Calculated properties

Within DFT-HSE06, Ba₃Al₂MoO₉ (#164) (under an applied pressure of 4 GPa) is found to have a lattice constant a of 5.522 Å, a lattice constant c of 6.789 Å, a density of 6.537 g/cm³, a mean distance to the nearest neighbour of 2.062 Å, a shortest distance from O to its first shell of neighbours of 1.864 Å and a longest distance from O to its first shell of neighbours of 2.096 Å.